Computed values

Task: estimate the r2SCAN result for tetragonal Sr5Pt2Ag [I4/mcm, tetragonal].
Answer: formation energy from the elements -0.6 eV/atom

Q: What does r2SCAN give for hexagonal Mn3Ni [P63/mmc, hexagonal]?
A: The Mn phonon band center is 189 cm⁻¹ and the Ni phonon band center is 176 cm⁻¹.

Task: estimate the r²SCAN+SOC result for holes in trigonal BiPdSbO6 [P-31c, trigonal] (remark: The undoped crystal's own electrons and holes change the coefficient by 10 μV/K or more up to 10¹⁸ per cm³ at 900 K, and the second set's often at heavier doping and lower temperature too. Those values hang on the gap, and on giving electrons and holes the same relaxation time. r2SCAN usually makes a gap too narrow. HSE06 gives these bands a gap of 2.10 eV).
Answer: maximum S²σ/τ at 300 K 21 ×10¹⁰ W/(m K² s), maximum S²σ/τ at 600 K 32 ×10¹⁰ W/(m K² s) and maximum S²σ/τ at 900 K 37 ×10¹⁰ W/(m K² s)

Q: What does r²SCAN+SOC give for holes in fibrous red phosphorus (P)?
A: The maximum S²σ/τ at 300 K is 9.5 ×10¹⁰ W/(m K² s), the maximum S²σ/τ at 600 K is 17 ×10¹⁰ W/(m K² s) and the maximum S²σ/τ at 900 K is 21 ×10¹⁰ W/(m K² s).

Task: estimate the r²SCAN+SOC result for holes in ZnCrO4 [Cmcm].
Answer: absolute Seebeck coefficient S(T = 600 K) at doping level N = 1e+18 cm⁻³ 680 uV/K, absolute Seebeck coefficient S(T = 600 K) at doping level N = 1e+19 cm⁻³ 482 uV/K, absolute Seebeck coefficient S(T = 600 K) at doping level N = 1e+20 cm⁻³ 293 uV/K and absolute Seebeck coefficient S(T = 600 K) at doping level N = 1e+21 cm⁻³ 152 uV/K

Q: What does HSE06+SOC give for InGa2As3 [Cc]?
A: The intrinsic σ/τ at 600 K is 0.00042 ×10¹⁸ per Ω m s and the intrinsic σ/τ at 900 K is 0.015 ×10¹⁸ per Ω m s.

Task: estimate the r2SCAN result for gugiaite (Ca2BeSi2O7) (at 300 K).
Answer: frequency at 50% cumulative lattice thermal conductivity for 100 nm grains 104 cm⁻¹ and frequency at 90% cumulative lattice thermal conductivity for 100 nm grains 450 cm⁻¹

Task: estimate the r²SCAN+U result for orthorhombic Sr2CoInO5 [Cmc21, orthorhombic].
Answer: isochoric specific heat capacity (298 K) 0.437 kJ/(kg K)